First-principles data

a-InGaZnO4, O atom (neighbours Zn at 1.96 Å (which has 4 O), Zn at 2.03 Å (4 O), In at 2.19 Å (6 O), In at 2.23 Å (6 O); 2.58 Å from the defect) at an O vacancy (charge +2; the missing O was bonded to 1 Ga and 2 Zn; nearest metals Zn at 2.2 Å, Ga at 2.5 Å, Zn at 2.8 Å, Ga at 3.1 Å and Ga at 3.5 Å); LAK on r2SCAN geometries (remark: such values missed their lab check; a learned potential made the glass); NQCC C_Q for ¹⁷O 2.34 MHz; quadrupole asymmetry parameter η 0.70